Simulation summary

formula  case  method  remark  transition-state energy relative to the gas-phase reactant [eV]
loss of one H atom from adsorbed HCHO to the Ru(0001) surface, leaving HCO* and H*, at a chlorine precoverage of 5.9 atoms per nm²  periodic surface cell of 1.02 square nanometres  r2SCAN+rVV10//rev-vdW-DF2  the same calculation in rev-vdW-DF2 missed its lab check on clean surfaces' barriers; any barrier to entering the layer is left out  -0.88